Task: estimate the r2SCAN+U result for triclinic Ti4O7 (No. 1).
Answer: titanium 3d occupation number per atom 2.0, occupied Ti 3d band centre relative to the VBM -4.72 eV, oxygen 2p occupation number per atom 4.9 and occupied O 2p band centre relative to the VBM -5.12 eV

Q: What does r2SCAN+rVV10 give for triclinic C28H24CoN4O10 (No. 2)?
A: The carbon 2p occupation number per atom is 2.6, the occupied C 2p band centre relative to the VBM is -6.15 eV, the oxygen 2p occupation number per atom is 4.7 and the occupied O 2p band centre relative to the VBM is -4.50 eV.

Task: estimate the r2SCAN+rVV10 result for monoclinic MnTi2Te6 (No. 12).
Answer: manganese 3d occupation number per atom 5.5, Mn 3d-band center vs. EF (occupied states) -3.38 eV, titanium 3d occupation number per atom 2.8, Ti 3d-band center vs. EF (occupied states) -2.31 eV, tellurium 5s occupation number per atom 1.9 and Te 5s-band center vs. EF (occupied states) -11.19 eV

Q: What does r2SCAN give for orthorhombic Bi2CuSnS5 (No. 36)?
A: The bismuth 6s occupation number per atom is 1.9, the Bi 6s-band center vs. EF (occupied states) is -11.13 eV, the bismuth 6p occupation number per atom is 2.2, the copper 3d occupation number per atom is 9.7, the Cu 3d-band center vs. EF (occupied states) is -2.17 eV and the tin 5s occupation number per atom is 1.6.

Q: What does r2SCAN+rVV10 give for monoclinic Tl5AcTe4 (No. 12)?
A: The thallium 6s occupation number per atom is 1.8, the occupied Tl 6s band centre relative to the VBM is -5.08 eV, the thallium 6p occupation number per atom is 1.2, the actinium 6d occupation number per atom is 1.9, the actinium 5f occupation number per atom is 0.4 and the occupied Ac 5f band centre relative to the VBM is -2.83 eV.

Task: estimate the r2SCAN result for GeTa3(PO4)6 (R3).
Answer: phosphorus 3p occupation number per atom 1.0, occupied P 3p band centre relative to the VBM -9.48 eV, oxygen 2p occupation number per atom 4.7 and occupied O 2p band centre relative to the VBM -6.96 eV

Q: What does r2SCAN give for monoclinic Ba7PdAu4 (No. 8)?
A: The barium 5p occupation number per atom is 6.0, the Ba 5p-band center vs. EF (occupied states) is -14.37 eV, the palladium 4d occupation number per atom is 9.7, the Pd 4d-band center vs. EF (occupied states) is -2.83 eV, the gold 5d occupation number per atom is 9.9 and the Au 5d-band center vs. EF (occupied states) is -4.69 eV.

Task: estimate the r2SCAN result for Pd8AuGe2 (Immm).
Answer: palladium 4d occupation number per atom 9.3, Pd 4d-band center vs. EF (occupied states) -2.73 eV, gold 5d occupation number per atom 9.7, Au 5d-band center vs. EF (occupied states) -4.19 eV, germanium 4s occupation number per atom 1.4 and Ge 4s-band center vs. EF (occupied states) -9.40 eV

Task: estimate the r2SCAN result for tetragonal AgAu2O4 (No. 88).
Answer: silver 4d occupation number per atom 9.5, occupied Ag 4d band centre relative to the VBM -2.95 eV, gold 5d occupation number per atom 8.8, occupied Au 5d band centre relative to the VBM -4.69 eV, oxygen 2p occupation number per atom 4.9 and occupied O 2p band centre relative to the VBM -3.81 eV

Task: estimate the r2SCAN+rVV10 result for monoclinic YIn3Cl6 (No. 14).
Answer: yttrium 4d occupation number per atom 1.6, indium 5s occupation number per atom 1.9, occupied In 5s band centre relative to the VBM -2.06 eV, indium 5p occupation number per atom 0.8, chlorine 3p occupation number per atom 5.4 and occupied Cl 3p band centre relative to the VBM -2.81 eV

Task: estimate the r2SCAN result for tetragonal La2Pt4InSb3 (No. 115).
Answer: lanthanum 5d occupation number per atom 2.1, La 5d-band center vs. EF (occupied states) -2.58 eV, lanthanum 4f occupation number per atom 0.2, La 4f-band center vs. EF (occupied states) -1.87 eV, platinum 5d occupation number per atom 9.1 and Pt 5d-band center vs. EF (occupied states) -3.64 eV

Task: estimate the r2SCAN result for BaPd2GaSn (P4/nmm).
Answer: barium 5p occupation number per atom 6.0, Ba 5p-band center vs. EF (occupied states) -13.46 eV, palladium 4d occupation number per atom 9.4, Pd 4d-band center vs. EF (occupied states) -3.17 eV, gallium 4s occupation number per atom 1.4 and Ga 4s-band center vs. EF (occupied states) -6.14 eV

Q: What does r2SCAN+U give for orthorhombic BaEr2CuO5 (No. 62)?
A: The barium 5p occupation number per atom is 5.9, the occupied Ba 5p band centre relative to the VBM is -10.93 eV, the erbium 5d occupation number per atom is 1.3, the occupied Er 5d band centre relative to the VBM is -2.75 eV, the copper 3d occupation number per atom is 9.2 and the occupied Cu 3d band centre relative to the VBM is -3.53 eV.

Q: What does r2SCAN give for Yb2TeO6 (P321)?
A: The ytterbium 5d occupation number per atom is 1.1, the occupied Yb 5d band centre relative to the VBM is -3.13 eV, the ytterbium 4f occupation number per atom is 13, the occupied Yb 4f band centre relative to the VBM is -1.40 eV, the tellurium 5s occupation number per atom is 0.7 and the occupied Te 5s band centre relative to the VBM is -9.33 eV.

Q: What does r2SCAN give for orthorhombic TiNiAs (No. 62)?
A: The titanium 3d occupation number per atom is 3.1, the Ti 3d-band center vs. EF (occupied states) is -2.26 eV, the nickel 3d occupation number per atom is 8.9, the Ni 3d-band center vs. EF (occupied states) is -2.52 eV, the arsenic 4s occupation number per atom is 1.5 and the As 4s-band center vs. EF (occupied states) is -12.86 eV.

Q: What does r2SCAN give for orthorhombic CoNiGe2 (No. 26)?
A: The germanium 4p occupation number per atom is 2.8 and the Ge 4p-band center vs. EF (occupied states) is -3.93 eV.

Q: What does r2SCAN+U give for monoclinic KMnO2 (No. 11)?
A: The potassium 3p occupation number per atom is 5.9, the occupied K 3p band centre relative to the VBM is -12.79 eV, the manganese 3d occupation number per atom is 5.0, the occupied Mn 3d band centre relative to the VBM is -3.06 eV, the oxygen 2p occupation number per atom is 5.1 and the occupied O 2p band centre relative to the VBM is -2.49 eV.

Q: What does r2SCAN+rVV10 give for monoclinic KTlSiTe2Se (No. 12)?
A: The potassium 3p occupation number per atom is 6.0, the occupied K 3p band centre relative to the VBM is -13.86 eV, the thallium 6s occupation number per atom is 1.9, the occupied Tl 6s band centre relative to the VBM is -4.60 eV, the thallium 6p occupation number per atom is 1.1 and the silicon 3p occupation number per atom is 2.4.

Task: estimate the r2SCAN result for trigonal YTiSbO6 (No. 163).
Answer: antimony 5p occupation number per atom 1.0, occupied Sb 5p band centre relative to the VBM -4.21 eV, oxygen 2p occupation number per atom 5.0 and occupied O 2p band centre relative to the VBM -1.91 eV

Q: What does r2SCAN+rVV10 give for Rb2Cr2TiSe6 (C2/m)?
A: The rubidium 4p occupation number per atom is 6.0, the occupied Rb 4p band centre relative to the VBM is -11.68 eV, the chromium 3d occupation number per atom is 4.7, the occupied Cr 3d band centre relative to the VBM is -2.22 eV, the titanium 3d occupation number per atom is 2.5 and the occupied Ti 3d band centre relative to the VBM is -2.92 eV.

Q: What does r2SCAN give for RhPd3Ge4 (Pm)?
A: The rhodium 4d occupation number per atom is 8.4, the Rh 4d-band center vs. EF (occupied states) is -3.00 eV, the palladium 4d occupation number per atom is 9.2, the Pd 4d-band center vs. EF (occupied states) is -3.93 eV, the germanium 4s occupation number per atom is 1.5 and the Ge 4s-band center vs. EF (occupied states) is -9.01 eV.

Task: estimate the r2SCAN result for orthorhombic TaW3 (No. 63).
Answer: tantalum 5d occupation number per atom 4.0, Ta 5d-band center vs. EF (occupied states) -2.50 eV, tungsten 5d occupation number per atom 4.9 and W 5d-band center vs. EF (occupied states) -2.63 eV

Task: estimate the r2SCAN+U result for tetragonal CrSnMoO6 (No. 102).
Answer: chromium 3d occupation number per atom 4.0, occupied Cr 3d band centre relative to the VBM -2.30 eV, tin 5s occupation number per atom 0.6, occupied Sn 5s band centre relative to the VBM -7.24 eV, tin 5p occupation number per atom 0.8 and occupied Sn 5p band centre relative to the VBM -5.08 eV

Task: estimate the r2SCAN result for triclinic Pd5Ag2Au4 (No. 2).
Answer: palladium 4d occupation number per atom 9.4, Pd 4d-band center vs. EF (occupied states) -2.02 eV, silver 4d occupation number per atom 9.8, Ag 4d-band center vs. EF (occupied states) -4.25 eV, gold 5d occupation number per atom 9.7 and Au 5d-band center vs. EF (occupied states) -3.97 eV